At the r2SCAN level, KLiS (P4/nmm) shows a formation energy from the elements of -1.4 eV per atom.

According to r2SCAN and r2SCAN+rVV10, ordered MoSe₀.₅S₁.₅ (#156) has an ordinary refractive index of 3.891 and a refractive index for polarisation parallel to the c-axis of 2.462.

According to r2SCAN and r2SCAN+rVV10, MgSrBaAs₂ (#36) (remark: signs depend on the cell's orientation) has an ionic Pockels coefficient r33 of -2.39 pm/V, an ionic Pockels coefficient r23 of 1.27 pm/V, an ionic Pockels coefficient r42 of 0.62 pm/V, an ionic Pockels coefficient r13 of 0.22 pm/V and an ionic Pockels coefficient r51 of -0.02 pm/V.

At the r2SCAN level, IrBa₂F₈ (#12) (remark: has imaginary modes; without LO-TO splitting) shows a highest-frequency Γ mode without LO–TO splitting of 631 cm⁻¹.

At the r2SCAN level, Os₂Cd₂O₇ (#227) shows an Os–O nearest-neighbor distance of 1.94 Å and a Cd–O nearest-neighbor distance of 2.21 Å.

Experiment gives VYO4 (I41/amd) a bulk modulus of 138 GPa. According to r2SCAN, wakefieldite (VYO₄) has a pressure coefficient of the highest-frequency mode of 5.9 cm-1/GPa, a γ_i of the highest-frequency mode of 0.88, a minimum phonon Gruneisen parameter with a low-frequency cutoff of 50 cm-1 of -9.3 and a bulk modulus B of 137 GPa.

At the r2SCAN+SOC level, holes in La3Au3Sb4 (I-43d) (remark: The undoped crystal's own electrons and holes change the coefficient by 10 μV/K or more up to 10¹⁸ per cm³ at 600 K and up to 10¹⁹ at 900 K, and the second set's often at heavier doping and lower temperature too. Those values, of which some even have their sign reversed, hang on the gap, and on giving electrons and holes the same relaxation time. r2SCAN usually makes a gap too narrow. HSE06 gives these bands a gap of 0.77 eV) shows a maximum power factor divided by relaxation time at room temperature of 11 ×10¹⁰ W/(m K² s), a maximum power factor divided by relaxation time at 600 K of 23 ×10¹⁰ W/(m K² s) and a maximum power factor divided by relaxation time at 900 K of 30 ×10¹⁰ W/(m K² s).

According to r2SCAN+rVV10, Sn₄MgTe₅ (#166) (at 300 K) (remark: These force constants put the top of the spectrum at 202 cm⁻¹, where frozen waves give 222, so the fit is doubtful) has a lattice thermal conductivity (κ_l) along [100] of 1.0 W/mK, a lattice thermal conductivity κ_l in the b direction of 1.0 W/mK and a lattice thermal conductivity along the c axis of 0.92 W/mK.

At the r2SCAN level, ScZn₂BiO₆ (#146) (remark: signs depend on the cell's orientation) shows a piezoelectric modulus e11 of -0.11 C/m2, a piezoelectric modulus e14 of -0.13 C/m2, a piezoelectric modulus e15 of 0.51 C/m2, a piezoelectric modulus e22 of -0.07 C/m2, a piezoelectric modulus e31 of 1.24 C/m2 and a piezoelectric modulus e33 of 0.89 C/m2.

According to r2SCAN+U, PdNiMgF₆ (#102) has an average phonon frequency of the Mg atoms of 334 cm⁻¹, an average phonon frequency of the Ni atoms of 232 cm⁻¹, an average phonon frequency of the Pd atoms of 169 cm⁻¹ and an average phonon frequency of the F atoms of 302 cm⁻¹.

At the r2SCAN+U level, 9R-MnBaO₃ shows a Ba root mean square displacement (1D RMSD) at 298 K of 0.080 Å, a Mn root mean square displacement (1D RMSD) at 298 K of 0.059 Å and an O root mean square displacement (1D RMSD) at 298 K of 0.079 Å.

At the r2SCAN+SOC level, As2TeSe2 (R-3m) (remark: The undoped crystal's own electrons and holes change the coefficient by 10 μV/K or more up to 10¹⁹ per cm³ at 600 K and up to 10²⁰ at 900 K, and the second set's often at heavier doping and lower temperature too. Those values, of which some even have their sign reversed, hang on the gap, and on giving electrons and holes the same relaxation time. r2SCAN usually makes a gap too narrow. HSE06 gives these bands a gap of 0.52 eV) shows an intrinsic charge-carrier density (n_i, 300 K) of 3e+16 cm⁻³, an intrinsic charge-carrier density (n_i, 600 K) of 2.4e+18 cm⁻³ and an intrinsic charge-carrier density (n_i, 900 K) of 1.6e+19 cm⁻³.